Simulation summary

The reaction Si-H* + ZrCl4 → Si-ZrCl3* + HCl (ligand exchange on a hydrogen-ended surface) on Si(111), with one H on each top Si atom (1.15 nm² cell) was studied in transition-state theory on HSE06-D3(BJ)//r²SCAN+rVV10 with a ωB97M-V cluster correction (remark: not checked against measurements), where its log10(r/s⁻¹) per free site from the gas at 1 Torr and 100 °C equals -20.5, its log10(r/s⁻¹) per free site from the gas at 1 Torr and 200 °C equals -15.8, its log10(r/s⁻¹) per free site from the gas at 1 Torr and 300 °C equals -12.8, its log10(r/s⁻¹) per free site from the gas at 1 Torr and 400 °C equals -10.6, its log10 surface reaction rate constant (s⁻¹, from the adsorbed state, 100 °C) equals -15.8 and its log10 surface reaction rate constant (s⁻¹, from the adsorbed state, 200 °C) equals -9.8.